Computed values

| Compound | System | Functional | Remark | Result |
|---|---|---|---|---|
| SiCl4 on Si-terminated tetragonal MoSi2(112) in the presence of preadsorbed nitrogen (7.3 × 10¹⁴ atoms/cm²) | 1.24 nm² surface supercell | RPBE//rev-vdW-DF2 | the same calculation in rev-vdW-DF2 missed its lab check on clean surfaces; the surface itself rearranges; the layer has a lower arrangement that the search missed; may include a further rebuilding of the surface | adsorption energy (negative if bound) 0.27 eV; change in adsorption energy from the clean surface (positive if weaker) 0.04 eV |
| 180° domain wall on (110) in tetragonal PbTiO3 containing a Pb vacancy | a, b lattice-matched to SrTiO3, defect charge -2 e, position (0, 0, 0) in fractions of the non-polar parent unit cell, 1 defect/91 Å² of domain wall | r2SCAN+rVV10 | not checked against measurements; uncorrected for its images' field, which can attract the wall | barrier for the wall to step through the defect (easier direction) 0.260 eV; barrier for the wall to step through the defect (harder direction) 0.261 eV; highest overall climb for the wall to pass the defect (easier direction) 0.448 eV; highest overall climb for the wall to pass the defect (harder direction) 0.448 eV |
| gaseous InMe2(NCO)⁻ | doublet, anion of: (isocyanato)dimethylindium | ωB97X-D3(BJ) | - | Hirshfeld charge on the In atom 0.24 e; Hirshfeld charge on each methyl ligand -0.32 e; Hirshfeld charge on the isocyanato ligand -0.61 e; Hirshfeld spin population on the In atom 0.72; Hirshfeld spin population on each methyl ligand 0.11; Hirshfeld spin population on the isocyanato ligand 0.06 |
| reaction RhCp(CO)2* → Rh(CO)2* + (Cp)* on Rh(111) | - | RPBE//rev-vdW-DF2 | this method puts whole depositions too far uphill | reaction energy (each species adsorbed separately) -0.24 eV |
| the gas-phase dissociation (SiMeCl2)2⁺ → CH3SiClSiCl2CH3 + Cl⁺ | parent molecule: 1,1,2,2-tetrachloro-1,2-dimethyldisilane | ωB97M-V//ωB97X-D3(BJ) | not checked against measurements | dissociation energy at 0 K 8.70 eV |
| V/1H-MoS2 monolayer with one upper-face S monovacancy (one V atom, no substrate) | landing site when arriving from above, periodic 80-atom sheet | HSE06+rVV10 on r2SCAN+rVV10 geometries | - | highest filled level relative to the vacuum (on the atom's side) -5.77 eV; lowest empty level relative to the vacuum (on the atom's side) -4.06 eV |
| Mo(PF3)6/β-Mo2N(001) (mixed Mo/N termination) | - | optB88-vdW//rev-vdW-DF2 | the same calculation in rev-vdW-DF2 missed its lab check | adsorption energy (negative if bound) -0.82 eV; formation energy (against Mo(s), HF(g), PH3(g) and H2(g)) -13.22 eV |
| reaction HCOOH* → HCO* + OH* on Ru(0001) precovered with 1.9 (Cp) per nm² | 1.59 nm² surface supercell | r2SCAN+rVV10//rev-vdW-DF2 | the same calculation in rev-vdW-DF2 missed its lab check on clean surfaces' barriers; a reactant or product has no intact minimum; the clean surface's cell may differ in width; the top lies below the separated reactants or products | energy of the transition state less that on the clean surface, both relative to the gas -0.18 eV |
| the gas-phase reaction In(SiH3)Cl2 → InCl2 + SiH3 | - | a collision-limit estimate on ωB97M-V//PBE0-D3(BJ) | not checked against measurements | log10 of an upper bound on the high-pressure rate constant in s⁻¹ (200 °C) -10.6; log10 of an upper bound on the high-pressure rate constant in s⁻¹ (300 °C) -5.5; log10 of an upper bound on the high-pressure rate constant in s⁻¹ (400 °C) -2.0 |
| InCl2⁻ + H2O channel of dissociative attachment to InCl2(OH2) in the gas phase | - | r2SCAN-D4//ωB97X-D3(BJ) | not checked against measurements | thermochemical threshold energy at 0 K -2.54 eV |
| gaseous GeH3F | name: fluorogermane | ωB97M-V//ωB97X-D3(BJ) | - | change in the cation's energy on relaxing from the neutral's geometry (the cation is rearranged) -2.38 eV |
| amorphous In-Ga oxide (In:Ga = 1:1) | O atom (bonded to 2 In and 1 Ga; 3.91 Å from the defect) at interstitial H (charge -1; as H on metal; nearest metals Ga at 1.5 Å, In at 1.9 Å, In at 3.1 Å, Ga at 3.2 Å and Ga at 3.2 Å) | HSE06 on r2SCAN geometries | such values missed their lab check; a learned potential made the glass; usually not the lowest form at this charge | quadrupole coupling C_Q of ¹⁷O 5.68 MHz |
| amorphous InGaZnO_x (In/Ga/Zn molar ratio 2/1/1) | H atom (neighbours In at 1.88 Å (which has 5 O), In at 1.93 Å (4 O); nearest O at 2.52 and 2.66 Å) at interstitial H (charge -1; as H on metal; nearest metals In at 1.9 Å, In at 1.9 Å, In at 2.9 Å, Zn at 3.3 Å and Ga at 3.4 Å) | LAK on r2SCAN geometries | such values missed their lab check, which had only other elements; a learned potential made the glass; usually not the lowest form at this charge | quadrupole coupling C_Q of ²H 0.072 MHz; field-gradient asymmetry η 0.09 |
| H-covered InP(110) at a coverage of 12.2 H atoms/nm², starting from the clean surface | surface unit cell of 1.47 nm² | r2SCAN+rVV10 | a rebuilt layer, which a real surface needn't reach; from a provisional projection | mean H-In ICOHP (added H bonded to 1 In) -5.00 eV; mean H-In bond order ICOBI (added H bonded to 1 In) 0.89 |
| pseudomorphic Co on monolayer h-BN | 1 atomic layer | r2SCAN+rVV10 | - | work function 4.65 eV; shortest distance from the first layer to substrate N 3.11 Å; Bader charge per atom of the first layer 0.01 e; magnitude of the top layer's Hirshfeld spin moment per atom 1.95 μB; top layer's d-band centre relative to the Fermi level -1.48 eV |
| amorphous InGaZnO4 | Zn atom (bonded to 4 O; 2.47 Å from the defect) at interstitial H (charge -1; as H on metal; nearest metals Zn at 1.6 Å, In at 2.0 Å, Zn at 2.5 Å, Zn at 2.5 Å and Ga at 3.0 Å) | LAK on r2SCAN geometries | such values missed their lab check; a learned potential made the glass; usually not the lowest form at this charge | quadrupole coupling C_Q of ⁶⁷Zn 18.7 MHz |